When an N atom (in C8H24N4Ta; bonded to 2 C and Ta, and to Hf of the surface; one of 2 alike) of the adsorbed product of the step Ta(NMe2)5 → Ta(NMe2)4* + NMe2* on bare monoclinic HfO2(-111) (coverage 0.76 per nm²) is calculated with HSE06 ΔSCF on r²SCAN+rVV10 geometries (remark: its lab check passed, but had no case like this; the product may have lower forms), the E_B(N 1s) (adsorbate-free surface E_vac = 0, calibrated to one experimental line) is 403.58 eV.
We ran r²SCAN + T-matrix and Boltzmann transport on interstitial Ti in BN in F-43m (neutral, 1e20 defects/cm³) (remark: this method missed its lab check) and found that its k_L (T = 300 K, boundary scattering length 20 nm) is 46.3 W/m-K, its k_L (T = 300 K, boundary scattering length 100 nm) is 93.2 W/m-K and its k_L (T = 300 K, boundary scattering length 1000 nm) is 153 W/m-K.
We ran r²SCAN + T-matrix and Boltzmann transport on Pt_i in 2H-AlN (neutral, 1e20 defects/cm³, 300 K, relaxation-time approximation) (remark: this method missed its lab check) and found that its phonon frequency f_50 at 50% of the accumulated κ_ph is 6.9 THz and its phonon mean free path ℓ at which the normalised accumulated κ is 50% is 33 nm.
We ran r²SCAN on r²SCAN+rVV10 geometries on a Cl atom (in Cl3Si; bonded to Si; one of 3 alike) of the adsorbed product of the step O-H* + SiCl4 → O-SiCl3* + HCl on hydroxylated (001) face of anatase-phase TiO2 bearing 4.7 terminal OH groups per square nanometer (coverage 0.78 per nm²) (remark: the real surface's full reconstruction is left out; the product may have lower forms) and found that its ground-state Bader charge of Cl is -0.73 e, its final-state partial charge on Cl from Bader analysis, including the charge of the core hole is 0.05 e, its increase in the adsorbate's Bader electron population with the core hole (an overestimate of the charge transfer) is 0.10 and its CLS_max − CLS_min for Cl 2p3/2 over like atoms (initial state) is 0.23 eV.
When the decomposition of surface-bound N2H4 to surface-bound NH2NH and H on Ru(0001) with 11.8 coadsorbed F atoms per nm² (1.02 nm² cell) is calculated with optB88-vdW//rev-vdW-DF2 (remark: the same calculation in rev-vdW-DF2 missed its lab check on clean surfaces' barriers; the barrier may be too high, as the path starts above the reactants' lowest state; any barrier to entering the layer is left out), the E_TS − E(gas-phase reactant) is -0.68 eV.
When an O atom (bonded to 1 In and 3 Zn; 3.96 Å from the defect) at interstitial H (charge -1; as a hydroxyl; nearest metals Zn at 2.4 Å, In at 2.6 Å, Ga at 2.6 Å, Ga at 2.6 Å and Zn at 2.7 Å) in a-InGaZnO (In:Ga:Zn = 1:3:6) is calculated with r²SCAN (remark: not checked against measurements; a learned potential made the glass; metals trap two of the electrons, and in HSE06 such forms are almost never as stable as charge +1; without the cell's charged background, about 0.2 eV higher per unit of positive charge; with the core hole its sign may differ), the O 1s binding energy shift without final-state effects, relative to the O average in the defect-free film is 0.17 eV and the change in the atom's initial-state O 1s binding energy on introducing the defect is 0.02 eV.
We ran RPBE molecular dynamics on one impact of a neutral 5 eV Cl atom on β-Si3N4(0001), bare and reconstructed (incident along the normal, on a line that passes 1.78 Å from N 0.8 Å below the top and 0.46 Å from Si 1.9 Å below the top, slab at 0 K) (remark: not checked against measurements; one trajectory, not a mean) and found that its largest depth attained by Cl along the inward normal from the uppermost host atom (negative above it) is 0.27 Å and its peak recoil energy among slab atoms is 0.62 eV.
When an ordered monolayer of the thiol C12H26S (R-SH → RS* + H*, R = dodecyl, H* on a surface anion) on bare tetragonal SrTiO3(001), TiO2-ended (3.3 molecules per nm², 1 per cell) is calculated with rev-vdW-DF2 (remark: not checked against measurements), the per-molecule reaction energy ΔE_r (from the uncoated surface and gaseous reactant, ΔE_r < 0 favorable) is -1.89 eV and the energy change per unit area on reaction of the gas with the uncoated surface (negative if energy is released) is -6.3 eV/nm².